Calculated properties

ion-pair production in the gas phase (e + AlF(OH) → AlF⁺ + OH⁻ + e) was studied in PBE0-D3(BJ)//ωB97X-D3(BJ) (remark: not checked against measurements), where its minimum energy thermochemically required for the reaction at 0 K equals 11.30 eV.

wurtzite Al0.75Sc0.25N with B on 4.17% of the cation sites (stress-free, one quasi-random Al34Sc12B2N48 cell, uniform polarization reversal through the layered hexagonal structure) was studied in DFT-r2SCAN (remark: not checked against measurements), where its switching barrier E_b equals 136.7 meV per formula unit and its relative energy of the reversed state (initial state = 0, dopants not redistributed) equals -1.5 meV per formula unit.

Within DFT-r2SCAN, sub-stoichiometric tetragonal HfO₂ (P42/nmc) with 3.12% uncompensated vacancies on O sites (lattice-matched to the (001) plane of the polar phase at -2% biaxial strain, in its own lowest-energy orientation, Hf₃₂O₆₂ supercell) (remark: not checked against measurements; the tetragonal cell is distorted, and is tetragonal only on average) is found to have an average high-frequency dielectric constant ε_∞ of 5.01.

*CH₃CH₂CH₂C → *CH₃CH₂CHC + *H on the Al/Rh-terminated RhAl(110) facet was studied in optB88-vdW//rev-vdW-DF2 (remark: the same calculation in rev-vdW-DF2 missed its lab check), where its activation energy from the adsorbed reactant equals 0.49 eV.

Within HSE06 ΔSCF on r2SCAN geometries, a Zn atom (neighbours O at 1.94, 1.94, 2.00 and 2.00 Å; nearest metal Ga at 3.02 Å) in a-InGaZnO (In:Ga:Zn = 2:1:1) (melt-quench model no. 1, without defects) (remark: not checked against measurements; a learned potential made the glass) is found to have a Zn 2p binding energy relative to the average for zinc in the defect-free film of -0.49 eV.

the gas-phase reaction TaF4(NHtBu) → TaF4(NH2) + Me2C=CH2 was studied in ωB97M(2)//PBE0-D3(BJ) (remark: not checked against measurements), where its one-step enthalpy of the transition state relative to the reactants at 298 K equals 232.8 kJ mol⁻¹.

the reaction of SnCl₄ with Si₂H₆ to form Sn(SiH₃)Cl₃ and SiH₃Cl in the gas phase was studied in transition-state theory with Eckart tunneling on r2SCAN-D4//ωB97X-D3(BJ) (remark: not checked against measurements), where its log10 k_HPL at 100 °C (k in cm³/molecule/s) equals -36.2, its log10 k_HPL at 200 °C (k in cm³/molecule/s) equals -31.5, its log10 k_HPL at 300 °C (k in cm³/molecule/s) equals -28.4 and its log10 k_HPL at 400 °C (k in cm³/molecule/s) equals -26.2.

Within r2SCAN+rVV10 with PBEsol's Born charges and ε∞, a (110) superlattice of rutile TiO2 and GeO2 (1 and 1 cation planes in turn, stress-free, space group Pmmm, the ideal rutile cell's axes a ≤ b, single domain at 0 K and fixed strain) (remark: this method missed its lab check; functionals disagree on whether it's polar; undoped rutile TiO2 comes out much too soft) is found to have a relative permittivity perpendicular to the layers, evaluated between ±1 MV/cm of 27.4, an induced dipole moment per unit volume perpendicular to the layers at 1 MV/cm of 2.34 μC/cm2 and an energy storage density at 1 MV/cm perpendicular to the layers of 1.17 J/cm³.

Within HSE06 (relaxed in HSE06) + transition-state theory with r2SCAN prefactors, amorphous indium gallium zinc oxide (In:Ga:Zn = 1:2:1 in atomic ratio) with interstitial hydrogen (averaged over sites) (remark: a learned potential made the glass; not checked against measurements) is found to have a log10 of the proton hop rate (s⁻¹) to another O, lowest-barrier hop, charge state +1, 100 °C of 3.4, a log10 of the proton hop rate (s⁻¹) to another O, lowest-barrier hop, charge state +1, 250 °C of 6.1 and a log10 of the proton hop rate (s⁻¹) to another O, lowest-barrier hop, charge state +1, 400 °C of 7.5.

Within ωB97X-D3(BJ), gaseous IrI4⁻ (triplet, anion of: iridium tetraiodide) (remark: a ground state's spin is unsure) is found to have a zero-point vibrational energy (ZPVE) of 0.068 eV, a lowest harmonic frequency of 23 cm-1 and a harmonic wavenumber of the highest-frequency mode of 224 cm-1.

Within r2SCAN-D4//ωB97X-D3(BJ), the gas-phase dissociation Ni(CO)2(thf) → Ni(CO)(thf) + CO (thf: tetrahydrofuran) (remark: not checked against measurements) is found to have a bond dissociation energy at 0 K of 1.71 eV.

Within RPBE//rev-vdW-DF2, Mo((CH3)3CN)(N(CH3)2) adsorbed on Si-terminated tetragonal MoSi2(112) (remark: the same calculation in rev-vdW-DF2 missed its lab check) is found to have a formation energy (reference phases: Mo(s), CH₄(g), NH₃(g), H₂(g)) of 5.19 eV.